Simulation summary

* 1T-hafnium(IV) sulfide: r²SCAN+rVV10 ΔEf -1.81 eV/atom
* HfRuGe₂ in Pbam, dilute Sb impurity: DFT-r2SCAN solution energy of Sb 0.55 eV, heat of solution of antimony at its solubility limit 0.55 eV, Sb impurity relaxation volume Ω_rel 6.2 Å3, excess of the dissolution enthalpy at saturation over its element-referenced value 0.00 eV
* Cu₂ZnO₄ in I4₁/amd: r²SCAN+U+rVV10 modulus of rigidity (G) 40 GPa, Young modulus 107 GPa
* BaGaN in C2/m: DFT-r2SCAN ΔEf -0.63 eV/atom